Calculated properties

Ge$_{2}$Te$_{3}$, aluminum-on-germanium substitution (Al$_{Ge}$) (4-fold site) in a sheet, 3.57% Al
functional: PBEsol
work function: 4.9 eV

Mg2Sc2Zr (I4/mmm), (101) surface, 9.5 Å film
functional: HSE06
work function: 3.4 eV

intermetallic RuRh$_{3}$ (Pm-3m, cubic), (311) slab, 9.1 Å film
functional: optB88-vdW
work function: 4.9 eV

intermetallic MgPdAuZn (F-43m, cubic), (110) slab, 8.8 Å film
functional: r2SCAN
work function: 4.3 eV

Ti3AgTe6 (R-3), (11-20) surface, 6.6 Å film
functional: N12
work function: 4.5 eV

intermetallic ScVFe$_{2}$ (P4/mmm, tetragonal), (110) slab, 10.3 Å film
functional: r²SCAN+rVV10
remark: doubtful: a missing or small moment may come from starting with too little spin, or none
work function: 4.2 eV

intermetallic Y$_{3}$NiCu$_{2}$Al$_{3}$ (P-62m, hexagonal), (10-10) slab, 18.0 Å film
functional: PBEsol
work function: 3.1 eV

Ti3InN (C2/m), (010) surface, 8.3 Å film
functional: vdW-DF-cx
work function: 3.4 eV

Ba4SrZn5 (P4/mmm), (110) surface, 8.4 Å film
functional: PBEsol
work function: 2.6 eV

V6Mo (C2/m), (100) surface, 4.4 Å film
functional: HSE06
work function: 3.8 eV

TaPd2 (I4/mmm), (001) surface, 12.5 Å film
functional: HSEsol
work function: 5.4 eV

intermetallic TiRuRhZn (P4mm, tetragonal), (110) slab, 6.5 Å film
functional: r²SCAN+SOC
work function: 4.7 eV

hafnium tantalum molybdenum carbide HfTa$_{2}$MoC$_{3}$ (R3m, rhombohedral), (11-20) slab, 7.8 Å film
functional: PBEsol
work function: 3.9 eV

intermetallic CoNiCuAl$_{2}$ (P3m1, trigonal), (11-20) slab, 3.9 Å film
functional: r²SCAN+rVV10
work function: 4.6 eV

intermetallic Mn$_{3}$Co (Fm-3m, cubic), (110) slab, 6.0 Å film
functional: r2SCAN
work function: 4.3 eV

lithium indium selenide (R-3m, rhombohedral), (10-10) slab, 9.0 Å film
functional: HSE06
remark: doubtful
work function: 5.6 eV